{"formula": "nonpolar o-phase (Pbcn) HfO₂ (101) film with 7 layers of metal ions and vacuum on both sides", "case": "indexing cell: 4.9 × 5.7 × 5.2 Å, adsorbates: none", "xc": "r2SCAN+rVV10", "remark": "the same calculation in HSE06 missed its lab check; the k-mesh can miss a band edge", "depth of the bulk valence band maximum below the higher of the two surface vacuum levels [eV]": 7.14, "ionisation energy from the bulk band edge (face with the lower vacuum level) [eV]": 6.83}
{"formula": "nonpolar o-phase (Pbcn) ZrO₂ (111) film with 5 layers of metal ions and vacuum on both sides", "case": "both surfaces with 2 × (2 F in place of one O) per 48 Å² cell each, indexed to a 5.0 Å × 5.6 Å × 5.2 Å cell", "xc": "one-shot HSE06 on r2SCAN+rVV10 orbitals and geometries", "remark": "this method missed its lab check; the Pbcn crystal isn't quite a minimum; the k-mesh can miss a band edge", "IE from the bulk valence band edge (two-face mean) [eV]": 9.73}